crystal; symmetry; case; method; remark; result
ScHf3Te8; C2/m; -; r2SCAN-L; doubtful: it includes the strain energy of another functional's geometry; formation energy -0.98 eV/atom
Sr2Sb2Te; I4/mmm; (101) surface, 16.6 Å film; r²SCAN; -; electron affinity χ 2.55 eV